Calculated properties

## CdMoTeO6 (space group P-421m)
r2SCAN+rVV10 results
electron effective mass in the ab plane: 1.1 m0
electron effective mass along c: 16 m0

## BaRh$_4$Se$_8$ (space group C2/m, no. 12)
DFT (r2SCAN) results
effective electron mass at 7° to the c direction: 0.37 m0
m$_e$* along b: 0.65 m0
electron effective mass at 7° from the normal to the bc plane: 2.4 m0

## AlIrBr6 (space group C2)
r2SCAN+rVV10 results
effective mass m$_n$* for electrons 3° away from [101]: 1.2 m0
m$_e$* along b: 2.6 m0
effective mass m$_n$* for electrons 4° away from [10−1]: 13 m0

## CsGeH (space group P2$_1$/m, no. 11)
r2SCAN+rVV10 results
m$_e$* along b: 0.096 m0
electron effective mass m$_e$* at 11° from the (001) normal: 0.81 m0
m$_e$* at 11° from a: 1.3 m0